Calculated properties

SiH2(NEt2)2 adsorbed on bare Si(100), with buckled dimers (p(2×2)) (coverage 0.42 per nm², reacted: split into SiC4H12N (on Si) and C4H10N (on Si), 1 Si-N bond opened) was studied in rev-vdW-DF2//r2SCAN+rVV10 (remark: the same calculation in r2SCAN+rVV10 missed its lab check; other products may be lower), where its reactive adsorption energy relative to the gas-phase molecule (negative = exothermic) equals -2.95 eV.
Within ωB97M-V//r2SCAN+rVV10, adsorbed CH2 on a fluorinated α-Al2O3 (0001) surface carrying 15.3 bridging F atoms per nm² (coverage 0.73 per nm², reacted: CH2F (with F from the surface, on Al)) (remark: not checked against measurements; other products may be lower) is found to have a reactive adsorption energy relative to the gas-phase molecule (negative = exothermic) of -0.63 eV.
atomic F adsorbed on α-cristobalite SiO2(101) with 4.9 Cl per nm² (coverage 0.61 per nm², reacted: on 1 Si, Cl came loose from the slab, and in the surface 1 Si-Cl bond opened) was studied in r2SCAN+rVV10 (remark: not checked against measurements; other products may be lower), where its reactive adsorption energy relative to the gas-phase molecule (negative = exothermic) equals -2.34 eV.
Within HSE06-D3//r2SCAN+rVV10, the SiH3(NiPr2)/monoclinic HfO2(-111) adsorption system, bare surface (coverage 0.76 per nm², reacted: split into SiC6H16N (on O) and H (on Hf), 1 Si-H bond opened) (remark: not checked against measurements; other products may be lower) is found to have a reactive adsorption energy relative to the gas-phase molecule (negative = exothermic) of -2.02 eV.